We ran G0W0@ωB97X-D3(BJ)//ωB97X-D3(BJ) on gaseous Al(GeH3)Cl2 (name: dichloro(germyl)aluminium) and found that its ionization energy of occupied level 1, counted from the highest, degenerate levels grouped is 10.6 eV.

We ran r²SCAN ΔSCF on r²SCAN+rVV10 geometries on a Cl atom (bonded to Ta, and to 2 Hf of the surface) of intact adsorbed TaCl5 on pristine monoclinic HfO2(001) (adsorbate coverage of 0.95 per nm²) (remark: not checked against measurements; the surface is metastable, as it has a lower form; at best metastable, as a reacted form is lower) and found that its Cl 2p3/2 binding energy shift with respect to the mean Cl bonded to Ta in the free TaCl5 molecule (5 atoms) is -0.87 eV, its initial-state Cl 2p3/2 core-level shift vs. Cl bonded to Ta in gas-phase TaCl5, averaged over 5 such atoms is 0.28 eV and its ΔBE_final(Cl 2p3/2) vs. Cl bonded to Ta in gas-phase TaCl5, averaged over 5 atoms of this kind is -1.15 eV.

We ran HISS on La-on-Al substitutional defect near the amorphous Al2O3/amorphous InGa3Zn2O8 heterointerface (d = 0.4 Å from interface 1 into a-InGa3Zn2O8, local coordination 5 × O) (remark: one site in one model; a metastable level in HSE06; the glass itself may hold the carrier; includes a wider rearrangement of the stack; involves a charge at which the stack's own anions bond to each other; not converged with the cell's size) and found that its Fermi level above the amorphous InGa3Zn2O8 VBM at which charge states +2 and +1 have equal formation energy is 3.39 eV.

We ran HISS on the C_Ge-As_Ge associate in alpha-germanium (M_tot = 1 μ_B at q = 0, M_tot = 0 μ_B at q = -1) (remark: the pair isn't bound at some charges; this method missed its lab check) and found that its (0/−1) charge transition level above the VBM is 0.86 eV and its (0/−1) charge transition level below the CBM is 0.20 eV.

We ran r²SCAN ΔSCF on an In atom (neighbours O at 2.10, 2.11, 2.14, 2.16 and 2.25 Å; nearest metal In at 3.23 Å; 2.61 Å from the defect) at interstitial H (charge +1; as a hydroxyl; nearest metals In at 2.6 Å, In at 2.7 Å, In at 2.7 Å, In at 2.9 Å and In at 2.9 Å) in amorphous In2O3 (remark: not checked against measurements; a learned potential made the glass; without the cell's charged background, about 0.2 eV higher per unit of positive charge) and found that its In 3d BE shift vs. mean In BE of the defect-free film is 0.31 eV.

When Mg on Si's site next to Si on N's site in β-Si3N4 [P63/m] (on the N site with 3 Si neighbours at a mean 1.74 Å, net spin 0 μB at charge -1 and 1 μB at charge -2, in a metastable form at charge -1) is calculated with HSE (remark: such energies were too low in their lab check), the vertical emission energy for radiative capture of an electron by the defect in charge state -1 is 0.36 eV, the vertical excitation energy from the defect level to the CBM, initial charge state -2 is 2.98 eV, the Eem^vert (h⁺ capture, initial q = -2) is 2.78 eV and the vertical excitation energy from the VBM to the defect level, initial charge state -1 is 5.41 eV.

We ran r²SCAN+rVV10 on a freestanding Hf0.5Zr0.5O2 membrane with (101) faces and 5 cation layers, derived from the tetragonal P42/nmc polymorph (indices defined for lattice constants 3.6, 3.6, 5.2 Å, hafnium and zirconium occupying alternate planes, double-sided adsorption with 3 HCl per side in a 45 Å² cell) (remark: not checked against measurements; it may have no barrier to the lower form; sensitive to the arrangement of H; only metastable) and found that its magnitude of the vacuum-level offset between the two faces is 0.23 eV.

We ran r²SCAN ΔSCF on the V_N-Be_Al associate in wurtzite aluminium nitride [P63mc] (charge 0, atom: N with 1 Be at 1.71 Å and 3 Al at 1.88 Å, 1.7 Å from the defect) (remark: such values missed their lab check) and found that its binding-energy shift of the N 1s photoemission peak from its position in the defect-free material is -0.23 eV, its initial-state contribution to the N 1s core-level shift relative to the perfect crystal is -0.17 eV and its final-state contribution to the N 1s core-level shift relative to the perfect crystal is -0.06 eV.

We ran LDA on N-doped Pca2₁ Hf0.5Zr0.5O2 with N substituting on 3.12% of the anion sublattice and compensating O vacancies on 1.56% of O sites (ε = -2% (biaxial), (111) film, Hf16Zr16O61N2 SQS supercell, uniform P reversal along the tetragonal-mediated path) (remark: not checked against measurements; the tetragonal structure is distorted) and found that its switching barrier Eb is 43.3 meV per formula unit, its ΔE(reversed − initial), same dopant site occupancy is 26.5 meV per formula unit and its spontaneous polarization Ps (half the switched charge along c) is 54.1 μC cm⁻².

We ran HSE on Ag_C in carbon [Fd-3m] (M_tot = 2 μ_B at q = -1, M_tot = 1 μ_B at q = -2) (remark: the spin is unsure) and found that its (−1/−2) charge transition level above the VBM is 4.39 eV and its (−1/−2) charge transition level below the CBM is 0.91 eV.

We ran r²SCAN on Ru on Si's site in ZrSi2 [Cmcm] (the lowest of the inequivalent sites, rich limits set by the pure elements or spontaneous vacancies, ignoring other compounds) (remark: not checked against measurements) and found that its solution energy of Ru under Zr-rich conditions, relative to bulk Ru is -0.11 eV and its solution energy of Ru under Si-rich conditions, relative to bulk Ru is 0.68 eV.

When an ordered monolayer of the sulfonic acid C18H38O3S (R-SO3H → RSO3* + H*, R = octadecyl, H* on a surface anion) on unpassivated (10-10) face of wurtzite ZnO (3.98 molecules/nm², 2 per cell) is calculated with rev-vdW-DF2, the no. of gauche bonds in tails is 0 per cell, the mean count of surface attachment bonds is 1.5 per molecule and the average O(molecule)–Zn(surface) bond distance is 1.99 angstrom.

We ran ωB97M-V/SMD//B3LYP-D4 on the reaction of HF and H3O⁺ with GeH(GeH3)2-GeH3 in water breaking the Ge-Ge bond (cluster model of Ge) (+3 explicit H2O, [etchant] = 1 mol/L, preassociated, dissociative) (remark: this method missed its lab check; no saddle was found, so a constrained structure stands in for it) and found that its ΔG_TS2 (Ge-F bond forming + H transfer, T = 25 °C, relative to the free reactants) is 122.3 kJ mol⁻¹.

We ran r²SCAN on an In atom (neighbours O at 2.12, 2.13, 2.15, 2.19, 2.36 and 2.53 Å; nearest metal In at 3.02 Å; 4.49 Å from the defect) at an O vacancy with one H 3.1 Å away (charge 0; as H on metal; the missing O was bonded to 2 In and 2 Ga; the metals nearest to the vacant site are Zn at 2.2 Å, In at 2.2 Å, In at 2.3 Å, In at 2.5 Å and Ga at 3.6 Å) in amorphous mixed oxide of indium, gallium and zinc in the atomic proportions 3:2:1 (remark: not checked against measurements; a learned potential made the glass; it may ionize in a larger cell; this method's Ga and In couplings were 30 to 70% too small in two measured radicals; the isotropic part lacks core polarization; this form is never the stable one in HSE06) and found that its ¹¹⁵In hyperfine tensor average (Axx + Ayy + Azz)/3 is 186 MHz, its smallest-magnitude principal value of the ¹¹⁵In hyperfine tensor is 184 MHz, its A_mid(¹¹⁵In) (hyperfine principal value of intermediate magnitude) is 184 MHz and its ¹¹⁵In A-tensor principal value (largest by absolute value) is 188 MHz.

We ran RPBE//rev-vdW-DF2 on cyclo[C(O)CCHCHCHCCHCH]* on Rh(100) (remark: the same calculation in rev-vdW-DF2 missed its lab check) and found that its ΔEf (vs. H2O(g), CH4(g), H2(g)) is 11.46 eV.

We ran rev-vdW-DF2 on an ordered monolayer of the alkene C9H10 (Si-H* + R-CH=CH2 → Si-CH2CH2R*, R = benzyl) on H–Si(111) (one H on each surface Si) (remark: this kind of calculation missed its lab check) and found that its grafting density giving the lowest per-molecule energy (of 3.13, 3.91 and 5.21) is 3.91 molecules/nm².